formula & functional & density of states within about 0.2 eV of the Fermi level [states/eV per atom] \\
\hline
Nb₂CSb MAX phase & HSE06 & 0.406 \\